Simulation summary

Crystal & Space group & Case & Theory & Result & observed \\
\hline
Y2BiO2 & #139 & ε_[100] = +1.5%, uniaxial & r²SCAN & lattice constant c 13.47 Å; mean distance to the nearest neighbour 2.485 Å; longest distance from Y to its first shell of neighbours 2.239 Å & unstrained Y2BiO2 (ThCr2Si2 type, I4/mmm): a = 3.872, c = 13.261 Å (polycrystal, nominal O content x = 1.5, excess interstitial O, powder XRD Rietveld) \\
TaVMo2 & #12 & - & HSE06 & lowest optical phonon at the zone centre (negative if imaginary) 159.0 cm⁻¹ & - \\
CaAuAgIn & #216 & - & LDA (VWN) & density of states within about 0.2 eV of the Fermi level 0.409 states/eV per atom; mean Fermi velocity 8.719 10⁵ m/s & - \\
Fr6Te2SeS & P3 & - & r²SCAN & computed band gap 1.79 eV & - \\